Calculated properties

[PBEsol, fully quasi-harmonic] Zr₂TaCN₂ (space group P3̄m1): mean linear thermal expansion at 300 K in the full quasi-harmonic approximation by PBEsol = 8.0 10⁻⁶/K